Calculated properties

| Formula | Space group | Case | observed | Theory | Remark | Result |
|---|---|---|---|---|---|---|
| HfMo$_3$CN$_3$ | No. 38 | - | - | SevenNet-l3i5 (machine-learned potential) | doubtful: it relaxed to a cell whose proportions differ from the given one's by over 8% | E$_f$ -0.52 eV atom⁻¹ |
| intermetallic Nb$_6$Cr | No. 12 | ε_[100] = -0.5%, uniaxial | - | HSE12s | - | volume per atom 17.0 Å^3/atom |
| SrInClBr$_2$ | No. 11 | biaxially strained by -1.2% in the (001) plane | - | r2SCAN meta-GGA | - | static dielectric constant κ 10.3 |
| intermetallic Y$_2$Ir$_2$Li | No. 71 | - | - | DFT-LDA | - | volume per atom 18.7 Å^3/atom |
| Ga$_2$Al$_2$PBi$_3$ | No. 156 | - | - | HSE06 hybrid DFT | - | computed VBM–CBM gap 0.00 eV |
| palladium ditelluride | No. 164 | ε_[11-20] = +2%, uniaxial | unstrained PdTe2 (C6, P-3m1): band gap 0 eV (a metal, no gap) | LDA+SOC | - | computed VBM–CBM gap 0.00 eV |
| ScLiO$_2$ (scandium lithium oxide) | No. 166 | - | - | PBEsol+U | - | min. optical phonon freq. at Γ (imag. as negative) -137.7 1/cm |
| intermetallic MgAgZn$_2$ | No. 119 | - | - | SOGGA11 | - | density of states within about 0.2 eV of the Fermi energy 0.280 states/eV per atom; Fermi-surface average of v$_F$ 10.08 10⁵ m/s |